First-principles data

Within PET-OMAD-S (machine-learned potential), Ge2PtS2Te (P3m1) is found to have an energy of formation of -0.15 eV per atom. Within HSE06, tetragonal AgCd5 (P4/mmm) (remark: doubtful: it includes the strain energy of another functional's geometry) is found to have an energy of formation of -0.02 eV per atom. Within PET-MAD-S 1.6 (machine-learned potential), tetragonal Cs2Mg2PBi (P4mm) is found to have an energy of formation of -0.68 eV per atom. MgScNi4 (F-43m) was studied in vdW-DF-C09, where its energy of formation equals -0.41 eV per atom.